DFT results

Task: estimate the r2SCAN+rVV10 with HSE06 band edges result for Al(111) on Sn-ended SrSnO3(010) (orthorhombic perovskite structure).
Answer: φ$_{Bn}$ 0.24 eV

Task: estimate the r2SCAN+rVV10 result for the Na(110)/Mo$_2$C(111) interface.
Answer: work of separation 1.49 J/m2, W$_{adh}$ (upper limit 2 × metal surface energy) 0.53 J/m2, wetting angle θ 0 deg and equilibrium interface separation d$_{eq}$ 1.70 Å

Task: estimate the r2SCAN+rVV10 result for the tetragonal HfO$_2$(001) (distorted by relaxation)/cubic ZrN(100) interface (remark: this method missed its lab check).
Answer: out-of-plane electronic dielectric constant of the film 4.62

Q: What does r2SCAN+rVV10 give for the monoclinic Ta$_6$S(100)/ferroelectric orthorhombic ZrO$_2$(110) interface?
A: The minimum distance across the interface d$_{min}$ is 2.07 Å and the dipole-induced potential shift at the interface is 1.26 eV.

Q: What does r2SCAN+rVV10 give for the monoclinic BiO$_2$(100)/orthorhombic InGaN$_2$(010) [wurtzite (10-10)] interface?
A: The work of separation is 1.06 J/m2, the minimum distance across the interface d$_{min}$ is 2.18 Å and the dipole-induced potential shift at the interface is -0.94 eV.

Q: What does r2SCAN+rVV10 give for the trigonal Ta$_2$C(0001)/trigonal BaSb$_2$O$_6$(10$\bar{1}$1) interface (remark: this method failed a lab check: work of separation)?
A: The work of separation is 3.82 J/m2.

Q: What does r2SCAN+rVV10 give for the L10 MnPt(001)/cubic CdS(110) interface (remark: this method failed a lab check: work of separation)?
A: The work of separation is 1.43 J/m2.

Q: What does r2SCAN with HSE06 band edges give for LaIr2 on c-BN(001) (remark: this method failed its lab check)?
A: The φ$_{Bn}$ is 3.22 eV and the φ$_{Bp}$ is 2.56 eV.

Q: What does r2SCAN+rVV10 with HSE06 band edges give for tetragonal Ba$_2$HfS$_4$(001) covered by hexagonal AuSn(10$\bar{1}$1) (remark: this method failed a lab check: a barrier's change between two metals on one substrate)?
A: The φ$_{Bn}$ is -0.10 eV and the φ$_{Bp}$ is 1.72 eV.

Q: What does r2SCAN+rVV10 with HSE06 band edges give for monoclinic HfO$_2$(10$\bar{1}$) covered by tetragonal Fe$_2$B(101) (remark: this method failed a lab check: a barrier's change between two metals on one substrate)?
A: The φ$_{Bn}$ is 1.88 eV and the φ$_{Bp}$ is 3.79 eV.

Q: What does DFT (r2SCAN) give for an a-SiO$_2$/largely crystalline HfO$_2$ stack with a dipole layer of 50% Sc/50% W oxide (remark: a learned potential made the glass)?
A: The change in threshold voltage is -0.121 V, the thickness increase is 3.280 Å and the energy per cation with respect to the bulk crystalline oxide is 0.094 eV.

Task: estimate the r2SCAN with HSE06 band edges result for an OsB$_2$ contact on Si(100) (remark: this method failed its lab check).
Answer: φ$_{Bn}$ 0.52 eV and φ$_{Bp}$ 0.60 eV

Q: What does r2SCAN+rVV10 give for the tetragonal HfO$_2$(100)/tetragonal CdZnTe$_2$(112) [zincblende (110)] interface?
A: The work of separation is 0.71 J/m2, the minimum distance across the interface d$_{min}$ is 2.03 Å and the dipole-induced potential shift at the interface is -1.83 eV.

Task: estimate the DFT (r2SCAN) result for a Ba contact on CdZnTe$_2$(110).
Answer: specific interfacial energy -2.92 J/m2

Task: estimate the r2SCAN+rVV10 with HSE06 band edges result for a film of cubic MnS(100) on orthorhombic Si$_2$CN$_4$(100).
Answer: E$_v$(MnS) - E$_v$(Si$_2$CN$_4$) 1.05 eV and E$_c$(MnS) - E$_c$(Si$_2$CN$_4$) -1.90 eV

Q: What does r2SCAN+rVV10 with HSE06 band edges give for a film of orthorhombic MoO$_3$(100) on hexagonal CaAgP(10$\bar{1}$0)?
A: The E$_v$(MoO$_3$) - E$_v$(CaAgP) is -3.69 eV and the E$_c$(MoO$_3$) - E$_c$(CaAgP) is -0.63 eV.

Q: What does r2SCAN+rVV10 give for the chalcopyrite AgInTe$_2$(110)/tetragonal CdZnTe$_2$(100) [zincblende (110)] interface?
A: The work of separation is 0.76 J/m2, the closest atomic contact across the interface is 2.61 Å and the dipole-induced energy shift at the interface is -0.02 eV.

Task: estimate the HSE06 with spin–orbit coupling result for the InP$_{0.625}$As$_{0.375}$–InP$_{0.1875}$As$_{0.8125}$ heterointerface, strained to GaSb (001).
Answer: E$_c$(InP0.1875As0.8125) - E$_c$(InP0.625As0.375) -0.202 eV, E$_v$(InP0.625As0.375) - E$_v$(InP0.1875As0.8125) -0.088 eV, calculated E$_g$(InP0.625As0.375) 0.684 eV and calculated E$_g$(InP0.1875As0.8125) 0.393 eV

Q: What does r2SCAN+rVV10 give for the D0a TaNi$_3$(010)/zinc-blende ZnTe(110) interface (remark: this method failed a lab check: work of separation)?
A: The work of separation is 2.31 J/m2.

Task: estimate the DFT (r2SCAN) result for a CrP$_2$ contact on 4H-SiC(000$\bar{1}$).
Answer: specific interfacial energy 1.81 J/m2

Task: estimate the r2SCAN+rVV10 result for the orthorhombic LaRh(010)/tetragonal Ca$_2$ZnN$_2$(001) interface.
Answer: minimum distance across the interface d$_{min}$ 2.08 Å and dipole-induced potential shift at the interface 1.61 eV

Q: What does r2SCAN+rVV10 give for the Mo(110)/Ta$_2$O$_5$(111) interface?
A: The equilibrium interface separation d$_{eq}$ is 1.45 Å.

Task: estimate the DFT (r2SCAN) result for ZrZn on GaN(0001).
Answer: specific interfacial energy 0.02 J/m2

Task: estimate the r2SCAN+rVV10 result for the SiO$_2$(001) (P4$_1$2$_1$2)/orthorhombic GeS(001) interface.
Answer: work of separation 1.24 J/m2, minimum distance across the interface d$_{min}$ 1.86 Å and dipole-induced potential shift at the interface 2.21 eV

Task: estimate the r2SCAN+rVV10 result for Pbcn Mo2C(010) on P42/mnm SnO2(100).
Answer: minimum distance across the interface d$_{min}$ 1.91 Å and dipole-induced potential shift at the interface -1.64 eV

Q: What does r2SCAN+rVV10 with HSE06 band edges give for orthorhombic CaSO$_4$(001) covered by tetragonal TiAl$_3$(101) (remark: this method failed a lab check: a barrier's change between two metals on one substrate)?
A: The φ$_{Bn}$ is 2.53 eV and the φ$_{Bp}$ is 5.69 eV.

Q: What does r2SCAN with HSE06 band edges give for a PdCoO$_2$ contact on InGaP$_2$(110) (remark: this method failed a lab check: a barrier's change between two contacts on one III–V crystal; this method failed a lab check: a barrier's change between two nitrides or other such compounds on Si or Ge)?
A: The φ$_{Bn}$ is 0.80 eV and the φ$_{Bp}$ is 0.94 eV.

Task: estimate the DFT (r2SCAN) result for amorphous Al2Zr2O7 on 4H-SiC (remark: a learned potential made the glass).
Answer: density ρ of the insulating film 4.207 g/cm3 and electronic dielectric constant of the gate insulator 3.596

Q: What does r2SCAN+rVV10 give for Fd-3m SrPd2(111) on P6/mmm MgB2(0001)?
A: The work of separation is 2.59 J/m2, the minimum distance across the interface d$_{min}$ is 2.06 Å and the work function of SrPd$_2$ minus that of MgB$_2$ is -2.78 eV.

Task: estimate the r2SCAN with HSE06 band edges result for a TiSi$_2$ contact on H-terminated diamond(111) (remark: this method failed its lab check).
Answer: φ$_{Bn}$ 4.82 eV and φ$_{Bp}$ 0.48 eV

Task: estimate the r2SCAN with HSE06 band edges result for a VAu$_2$ contact on Ge(100) (remark: this method failed its lab check).
Answer: φ$_{Bn}$ 0.66 eV and φ$_{Bp}$ -0.01 eV

Q: What does r2SCAN+rVV10 give for Ibam SiSe2(100) on P63/mmc WSe2(0001)?
A: The work of separation is 0.16 J/m2, the minimum distance across the interface d$_{min}$ is 3.63 Å and the dipole-induced potential shift at the interface is -0.06 eV.